Computed values

Crystal	System	Theory	Remark	Isotropic component of the ¹⁷⁷Hf hyperfine tensor [MHz]	Dipolar ¹⁷⁷Hf hyperfine coupling constant T (A∥ = a_iso + 2T) [MHz]
baddeleyite-type HfO2	lanthanum–tungsten complex (La_Hf–W_Hf), charge -1, spin 1, about C1 symmetry, nucleus: Hf with 7 O at 2.05 to 2.26 Å, 3.4 Å from the atom with the most spin	hybrid DFT (HSE06)	hardly checked against measurements for such a metal; the isotropic part lacks core polarization	6.67	-0.21